Calculated properties

We ran MACE-MPA-0 (machine-learned potential) on PbAl<sub>2</sub>SnO<sub>6</sub> (space group #38) and found that its formation energy from the elements is -2.17 eV per atom.
When ordered Ta<sub>0.5</sub>Nb<sub>0.5</sub>C (space group #160) is calculated with HSE06 hybrid DFT (remark: doubtful: it includes the strain energy of another functional's geometry), the formation energy from the elements is -0.67 eV per atom.
We ran r2SCAN+D3(BJ) on GaAlBSb<sub>3</sub> (space group #8) and found that its formation energy from the elements is 0.08 eV per atom.
When NiPtAg4Cu10 (space group Pm) is calculated with DFT (PBEsol), the formation energy from the elements is 0.08 eV per atom.
We ran PET-OMAD-S (machine-learned potential) on Nb8In (space group I4/mmm) and found that its formation energy from the elements is 0.03 eV per atom.
We ran DFT-LDA on SnPbCd<sub>2</sub>Br<sub>4</sub>I<sub>4</sub> (space group #2) (remark: doubtful: it includes the strain energy of another functional's geometry) and found that its formation energy from the elements is -0.97 eV per atom.
We ran PET-OMAD-S (machine-learned potential) on TaVMo (space group #74) and found that its formation energy from the elements is -0.10 eV per atom.
When CaAl<sub>2</sub>B<sub>2</sub>O<sub>7</sub> (space group #167) is calculated with MACE-MPA-0 (machine-learned potential), the formation energy from the elements is -3.03 eV per atom.